{"formula": "Re2S3Se", "sg": "P-1", "case": "two-dimensional (2D) nanosheet, 1 monolayer", "xc": "rev-vdW-DF2", "electron affinity [eV]": 4.58}